MgGaAlO4 (Imma, No. 74) / r2SCAN / volumetric mass density 4.43 g/cm^3 / formation energy with respect to competing phases 34 meV atom⁻¹ / energy of cohesion 5.59 eV atom⁻¹
Ni2AlSi (Fm-3m, No. 225), (110)-oriented surface / the study of adsorption in HSE06 (starting from r2SCAN's structures) / E_ads of COOH (HSE06) -1.14 eV / E_ads of HCOO (HSE06) -1.67 eV / HSE06 adsorption energy difference (COOH minus HCOO) 0.53 eV
monoclinic SrC2 / HSE06 (remark: or more) / HSE06 minimum direct CB1–CB2 splitting near the CBM 3 eV
stannite Ag2ZnSiS4 / r2SCAN+rVV10 / formation enthalpy -0.57 eV atom⁻¹
V3AuC2 (P2/m, No. 10) / r2SCAN / bulk elastic modulus 214 GPa
Cd4Nb3SbO14 (R-3m, No. 166) / HSE06 / calculated VBM–CBM gap 3.50 eV
NiGaGe (R-3m, No. 166), (01-15)-oriented surface, nonmagnetic calculation / r2SCAN / surface formation energy 1.16 J m-2
V2WS4 (P-1, No. 2) / r2SCAN / volumetric mass density 5.92 g/cm^3 / formation energy with respect to competing phases 75 meV atom⁻¹ / energy of cohesion 5.23 eV atom⁻¹ / density of states at the Fermi level 0.32 per eV per atom
CaY2HfSe6 (C2/m, No. 12), nonmagnetic calculation / r2SCAN+rVV10 / calculated VBM–CBM gap 1.58 eV
PbBi2(TeO6)(SeO4)2 (P-31c, No. 163) / r2SCAN+rVV10 / calculated VBM–CBM gap 2.09 eV
HfNb4O8 (P6_3/mmc, No. 194) / r2SCAN / bulk elastic modulus 171 GPa
3R-AgScO2, Cd(Ag) / r2SCAN, against HSE06's band edges / dopant donor ionization energy EC − ED 0.96 eV / acceptor ionization energy ΔEA from the valence band edge 2.69 eV / depth of the defect's deepest level from the nearer band edge 0.96 eV
AgCu5Ge5BO18 (P1, No. 1) / r2SCAN+U / net spin moment 0.00 Bohr magnetons per atom
Mg2MnNi2Cu (Cmcm, No. 63) / r2SCAN / bulk elastic modulus 109 GPa
SrSn(PO4)2 (C2/c) / an estimate of Ce³⁺'s light (r2SCAN+U ΔSCF and a learned potential's force constants, scaled to measurement) / est. Ce(III) 5d-to-4f transition energy in emission 3.97 eV
Zr5CN4 (I4/m, No. 87) / r2SCAN / elastic shear modulus 165 GPa / E 408 GPa
CuPtS2 (Pmmm, No. 47) / r2SCAN / volume per atom 18.4 Å³/atom
BaMg3Ga2Ge2O10Cl2 (P-1, No. 2), carriers: electrons / HSE06 with spin-orbit coupling where it matters, at 300 K / conduction-band DOS effective mass from HSE06 0.37 mₑ
Ga3BN4 (P1) / r2SCAN / volumetric mass density 5.50 g/cm^3 / energy of cohesion 4.86 eV atom⁻¹
HfTi2O6 (C2/m, No. 12) / r2SCAN+rVV10 / volumetric mass density 5.58 g/cm^3 / formation energy with respect to competing phases 61 meV atom⁻¹ / energy of cohesion 7.22 eV atom⁻¹
Ni3S4 (Fd-3m), (100) surface, slab: large / the study of adsorption in BEEF-vdW (on RPBE's structures) / BEEF-vdW ensemble spread of the H* binding energy 0.08 eV
La7Ti8Sb9O48 (P3) / HSE06 / volume per atom 13.5 Å³/atom
CaIrGe (P4/nmm, No. 129) / r2SCAN / formation enthalpy -0.73 eV atom⁻¹
KLi2SbTe4 (I-42m), (213) surface / r2SCAN+rVV10 (remark: may be polar) / surface formation energy 0.36 J m-2